Computed values

NaHI2 (Pnma) | r2SCAN+rVV10 | hydrogen 1s occupation number per atom: 0.8 | band center ε_1s − E_VBM of occupied H states: -5.26 eV | iodine 5p occupation number per atom: 5.4 | band center ε_5p − E_VBM of occupied I states: -1.10 eV